Computed values

At the r²SCAN + harmonic transition-state theory level, a Si dangling bond (backed by two O and one Si) near the interface of SiO2 on Si0.75Ge0.25(110) strained to Si (1.4 Å into the amorphous SiO2 from interface 1, total charge 0, reaction: Si-Cl + H2O → Si-OH + HCl) (remark: one path at one site in one model; a higher saddle may be missing; only H's modes are counted, with one too many at the saddle; no tunnelling; not checked against measurements) shows a forward kinetic isotope effect, k_H/k_D, at 125 °C of 1.0, a forward kinetic isotope effect, k_H/k_D, at 400 °C of 1.0, a deuterium kinetic isotope effect (k_H/k_D) for the backward reaction at 125 °C of 0.5 and a deuterium kinetic isotope effect (k_H/k_D) for the backward reaction at 400 °C of 0.7. According to r²SCAN + harmonic transition-state theory, an N DB with two Ga back bonds and one Al back bond near the Si₃N₄/Al₀.₂₅Ga₀.₇₅N interfaces on the polar faces (0.8 Å into the Al0.25Ga0.75N from interface 2, the N face, (000-1), of Al0.25Ga0.75N against Si3N4, total charge 0, reaction: N-H + H′2 → N-H′ + HH′) (remark: one path at one site in one model; more than one step, with one saddle converged; only H's modes are counted; no tunnelling; not checked against measurements) has a forward kinetic isotope effect, k_H/k_D, at 125 °C of 4.0, a forward kinetic isotope effect, k_H/k_D, at 400 °C of 2.4, a deuterium kinetic isotope effect (k_H/k_D) for the backward reaction at 125 °C of 4.1 and a deuterium kinetic isotope effect (k_H/k_D) for the backward reaction at 400 °C of 2.4. According to r²SCAN + harmonic transition-state theory, an N DB with three Al back bonds near the Al₂O₃/(0001) Al₀.₂₅Ga₀.₇₅N interface (1.1 Å into the Al0.25Ga0.75N from interface 2, the N face, (000-1), of Al0.25Ga0.75N against Al2O3, total charge 0, reaction: N-H + H′2 → N-H′ + HH′) (remark: one path at one site in one model; only H's modes are counted; no tunnelling; not checked against measurements) has a forward kinetic isotope effect, k_H/k_D, at 125 °C of 4.0, a forward kinetic isotope effect, k_H/k_D, at 400 °C of 2.8, a deuterium kinetic isotope effect (k_H/k_D) for the backward reaction at 125 °C of 4.0 and a deuterium kinetic isotope effect (k_H/k_D) for the backward reaction at 400 °C of 2.8. According to r²SCAN + harmonic transition-state theory, a regular Hf-O bond near the interface of amorphous HfO2 on amorphous SiO2 (model 2) (0.9 Å into the amorphous HfO2 from interface 1, total charge 0, reaction: among the atoms of Hf-O + H2, a step that breaks Hf-O and H-H and forms Hf-O, Hf-H, Hf-O and O-H) (remark: one path at one site in one model; a more direct path may be much lower; may include a change elsewhere in the stack; only H's modes are counted; no tunnelling; not checked against measurements) has a forward kinetic isotope effect, k_H/k_D, at 125 °C of 1.3 and a forward kinetic isotope effect, k_H/k_D, at 400 °C of 1.5.